Crystal, System, Theory, Remark, Result
amorphous HfO2 with 6.7 OH per nm², "reaction C2F3O2* + H2O → CF3COOH + OH* at a full inhibitor layer of CF3COOH (bound by CF3COOH + OH* → C2O2F3* + H2O; 4.2 per nm²), 1.19 nm² cell, gas at 10 Pa", transition-state theory on ωB97M-V//r²SCAN+rVV10, r2SCAN+rVV10 missed its lab check on layers' densities and losses; a higher saddle may lie on the way; one patch of a glass that a learned potential made, "Arrhenius activation energy of the surface reaction starting from the adsorbed state at 250 °C 1.65 eV; log10 of the first-order rate constant for reaction of the adsorbed species, in s⁻¹, at 250 °C -3.3; log10 of the backward rate constant (s⁻¹) at 250 °C 11.7; log10 of the fraction of impinging molecules that react at 250 °C -9.3"
"methylated amorphous SiO2 (a model of SiOCH), with 2.8 Si-CH3 and 1.4 OH per nm²", "reaction [C7H18NO2Si]* + Ru(tmm)(CO)3 → [C7H18NO2Si]Ru(tmm)(CO)2* + CO (Ru(tmm)(CO)3 = tricarbonyl(trimethylenemethane)ruthenium) at a full inhibitor layer of (3-aminopropyl)triethoxysilane (bound by APTES + H* → SiC7H18NO2* + C2H6O; 0.7 per nm²), 1.45 nm² cell, gas at 10 Pa", transition-state theory on HSE06-D3(BJ)//r²SCAN+rVV10, not checked against measurements; an unconfirmed saddle; one patch of a glass that a learned potential made; the slab may have a lower form; with estimated vibrations, "Arrhenius activation energy of the surface reaction starting from the adsorbed state at 250 °C 1.95 eV; log10 of the first-order rate constant for reaction of the adsorbed species, in s⁻¹, at 250 °C -5.7; log10 of the backward rate constant (s⁻¹) at 250 °C 2.0; log10 of the fraction of impinging molecules that react at 250 °C -17.3"
bare W(110), "reaction Al(iBu)3 → C12H26Al* + H* (by C-H scission; Al(iBu)3 = triisobutylaluminium) at a full inhibitor layer of butanethiol (bound by BuSH → C4H9S* + ½ H2; 6.1 per nm²), 1.48 nm² cell, gas at 10 Pa", transition-state theory on optB88-vdW//r²SCAN+rVV10, "not checked against measurements; from a constrained structure, not a true saddle; with estimated vibrations", "Arrhenius activation energy of the surface reaction starting from the adsorbed state at 250 °C 5.16 eV; log10 of the first-order rate constant for reaction of the adsorbed species, in s⁻¹, at 250 °C -37.9; log10 of the fraction of impinging molecules that react at 250 °C -51.0"
pristine (100) surface of TiN, "reaction [C6H9]* + RuO4 → [C6H9]O2RuO2* at a full inhibitor layer of 1-hexyne (bound by BuCCH → C6H9* + ½ H2; 5.6 per nm²), supercell area 1.78 nm², p_gas = 10 Pa", transition-state theory on rev-vdW-DF2//r²SCAN+rVV10, "not checked against measurements; from a constrained structure, not a true saddle; its electronic state is in doubt; other bonds change too; the adsorbed precursor is ionized, so this holds only at about one per cell; the rate leaves out the wait in a deeper state, so may be far too fast; the top may be a constrained point on the way into the layer; with estimated vibrations", "Arrhenius activation energy of the surface reaction starting from the adsorbed state at 250 °C 0.40 eV; log10 of the first-order rate constant for reaction of the adsorbed species, in s⁻¹, at 250 °C 8.2"
"Ru(0001), with a quarter layer of O in hcp hollows (2×2)", "reaction Ru(tmm)(CO)3 → C7H5O3Ru* + H* (by C-H scission, on the surface's metal atoms; Ru(tmm)(CO)3 = tricarbonyl(trimethylenemethane)ruthenium) at a full inhibitor layer of (dimethylamino)trimethylsilane (bound by SiMe3(NMe2) → SiC3H9* + C2H6N*; 1.1 per nm²), 1.76 nm² cell, gas at 10 Pa", transition-state theory on rev-vdW-DF2//r²SCAN+rVV10, "not checked against measurements; the inhibitors move aside, over an unknown barrier; with estimated vibrations", "Arrhenius activation energy of the surface reaction starting from the adsorbed state at 250 °C 0.54 eV; log10 of the first-order rate constant for reaction of the adsorbed species, in s⁻¹, at 250 °C 8.9; log10 of the fraction of impinging molecules that react at 250 °C 0.0"
clean copper (111) surface, "reaction [C3H7O]* + HfCp(NMe2)3 → NMe2* + [C3H7O]Hf(C5H5)(NMe2)2 (HfCp(NMe2)3 = (cyclopentadienyl)tris(dimethylamido)hafnium) at a full inhibitor layer of isopropanol (bound by iPrOH → C3H7O* + ½ H2; 3.4 per nm²), less one molecule per cell,, supercell area 1.48 nm², p_gas = 10 Pa", transition-state theory on rev-vdW-DF2//r²SCAN+rVV10, not checked against measurements; a lower path may exist; with estimated vibrations, "Arrhenius activation energy of the surface reaction starting from the adsorbed state at 250 °C 1.72 eV; log10 of the first-order rate constant for reaction of the adsorbed species, in s⁻¹, at 250 °C -6.8; log10 of the backward rate constant (s⁻¹) at 250 °C -2.6; log10 of the fraction of impinging molecules that react at 250 °C -18.1"